Simulation summary

RPBE run on 2H-tungsten disulfide, N_S center, 2H stacking, experimental cell dimensions, defect charge -1, trigonal C3v configuration finished: mean separation of the defect's nitrogen atom from 3 neighbouring tungsten atoms = 2.036 Å